{"compound": "Ti2Mg3Al3", "space_group": "Pmmm", "method": "MACE-MPA-0 (machine-learned potential)", "average volume per atom [Å3/atom]": 17.6}